Computed values

Mn2LiRb3Br9 in P-3m1 was studied in DFT-r2SCAN, where its Curie temperature equals 281 K, its mean field temperature equals 485 K, its Curie Weiss temperature equals 485 K and its magnon bandwidth equals 92 meV.
Cr4MnZnTe8 in F-43m was studied in r2SCAN+rVV10, where its Curie temperature equals 234 K, its mean field temperature equals 377 K, its Curie Weiss temperature equals 353 K, its magnon bandwidth equals 97 meV, its spin wave stiffness equals 82 meV Å² and its exchange stiffness equals 1.5 pJ/m.
CuSr2Cl6 in P2_1/c was studied in r2SCAN+U+rVV10, where its Curie temperature equals 0.86 K, its mean field temperature equals 1.3 K, its Curie Weiss temperature equals 1.3 K, its magnon bandwidth equals 1.5 meV, its spin wave stiffness equals 2.7 meV Å² and its exchange stiffness equals 0.00 pJ/m.
CoNiAc2O6 in R-3 was studied in DFT-r2SCAN, where its Curie temperature equals 276 K, its mean field temperature equals 534 K, its Curie Weiss temperature equals 493 K and its magnon bandwidth equals 496 meV.
KMn2O(HPO4)(PO4) in P21/m was studied in r2SCAN+U, where its Curie temperature equals 65 K, its mean field temperature equals 159 K, its Curie Weiss temperature equals 156 K, its magnon bandwidth equals 35 meV, its spin wave stiffness equals 26 meV Å² and its exchange stiffness equals 0.45 pJ/m.
MnCr3O8 in Cmc21 was studied in r2SCAN+U, where its Curie temperature equals 241 K, its mean field temperature equals 374 K, its Curie Weiss temperature equals 350 K, its magnon bandwidth equals 155 meV, its spin wave stiffness equals 118 meV Å² and its exchange stiffness equals 3.4 pJ/m.
Within DFT-r2SCAN, PaCd3Na4O8 in R-3m is found to have a Curie temperature of 133 K, a mean field temperature of 241 K, a Curie Weiss temperature of 241 K and a magnon bandwidth of 432 meV.